We ran HSE06 on the actinium magnesium titanium oxide Ac2MgTiO6 (space group P21/m) and found that its theoretical E_gap is 4.3 eV.
We ran r²SCAN on Na2TaAsO6 (space group Fm-3m) and found that its theoretical E_gap is 3.4 eV.